First-principles data

HISS run on cubic H6Li2Pt (Fm-3m, #225), (111) surface plane, film 3.8 angstroms in thickness finished: ionization energy = 7.3 eV
BLYP+D3(BJ) run on orthorhombic ordered Mg0.5Cd0.5Te (Pmc21, #26), (110) surface plane, film 7.9 angstroms in thickness finished: ionization energy = 5.3 eV
SCAN run on MgSiPAs (Cc), (010) surface, 4.1 Å film finished: ionization energy = 5.7 eV
DFT (PBEsol) run on orthorhombic HfO2 (Pbcn, #60), (010) surface plane, film 11.4 angstroms in thickness finished: ionization energy = 7.0 eV
r2SCAN meta-GGA run on tetragonal CdPbSe4Zn2 (I-4, #82), (100) surface plane, film 15.3 angstroms in thickness finished: ionization energy = 5.5 eV
SG4 run on InAlSe2 (I4/mcm), (100) surface, 4.1 Å film finished: ionization energy = 5.2 eV
HSE06 hybrid DFT run on orthorhombic C3HfSi2 (Imm2, #44), (100) surface plane, film 6.4 angstroms in thickness finished: ionization energy = 4.7 eV
PBEsol+D3(BJ) run on CuAsO2 (P-1), sheet, 3 layers finished: ionization energy = 4.6 eV
HSE03 run on AlGaSe3, Al(Ga)⁰ center in a sheet, 30-atom simulation cell (remark: doubtful) finished: ionization energy = 6.9 eV
r2SCAN meta-GGA run on Pb5CdS6 (C2/m), (010) surface, 12.3 Å film finished: ionization energy = 4.8 eV
r2SCAN meta-GGA run on rhombohedral ordered Ga0.8Al0.2P (R3m, #160), (11-20) surface plane, film 7.7 angstroms in thickness finished: ionization energy = 5.7 eV
DFT (PBEsol) run on monoclinic In3PSb2 (Cm, #8), (010) surface plane, film 13.4 angstroms in thickness finished: ionization energy = 4.6 eV
r2SCAN meta-GGA run on HfMo2O8, neutral Mo vacancy in a sheet, 33-atom cell (remark: doubtful) finished: ionization energy = 8.2 eV
HSE06 hybrid DFT run on CaY2Se4 (Imma), (110) surface, 5.8 Å film finished: ionization energy = 6.0 eV
r2SCAN meta-GGA run on monoclinic AlLiP2S6 (C2/c, #15), free-standing 2D crystal, 1L finished: ionization energy = 6.8 eV
rSCAN run on orthorhombic S4SnZr (Imma, #74), (110) surface plane, film 10.3 angstroms in thickness finished: ionization energy = 6.5 eV
HSE06 hybrid DFT run on hexagonal LaO3Sc (P-6m2, #187), (11-20) surface plane, film 11.9 angstroms in thickness finished: ionization energy = 5.8 eV
r2SCAN meta-GGA run on monoclinic Ge3O8Zn2 (C2/m, #12), (100) surface plane, film 14.4 angstroms in thickness finished: ionization energy = 6.6 eV
r2SCAN meta-GGA run on cubic CaF6Zr (Fm-3m, #225), (001) surface plane, film 4.3 angstroms in thickness finished: ionization energy = 9.3 eV
HSE06 hybrid DFT run on GaNbO4 (Pnc2), (010) surface, 9.3 Å film finished: ionization energy = 9.9 eV
HISS run on monoclinic CdMg2Te3 (Cc, #9), (010) surface plane, film 13.7 angstroms in thickness finished: ionization energy = 6.5 eV
DFT-LDA run on W2Se3Te (P2/m), sheet, 2 layers finished: ionization energy = 4.8 eV
rVV10 run on RhTeBr (P21/m), sheet, 1 layer finished: ionization energy = 6.1 eV
HISS run on BrClZr, Se(Cl) center in a sheet, x_Se = 25% (remark: doubtful) finished: ionization energy = 5.1 eV